{"formula": "FrCaBr3", "sg": "Pm-3m", "xc": "r²SCAN+rVV10", "⟨q_Bader⟩(Fr) [e]": 0.87, "⟨q_Bader⟩(Ca) [e]": 1.55, "⟨q_Bader⟩(Br) [e]": -0.81}